{"compound": "hexagonal GaN", "system": "calcium substitutional on gallium next to a scandium substitutional on gallium (Ca_Ga–Sc_Ga), charge 0, spin 1/2, about C1 symmetry, nucleus: Ga with 4 N at 1.92 to 1.96 Å, 1.96 Å from the atom with the most spin, the higher in isotropic coupling's size of 2 such", "method": "DD-PBE0 on HSE06 geometries", "remark": "the isotropic part lacks core polarization", "⁶⁹Ga isotropic hyperfine coupling [MHz]": -91.6, "dipolar hyperfine coupling T(⁶⁹Ga) (A∥ = A_iso + 2T) [MHz]": 1.69}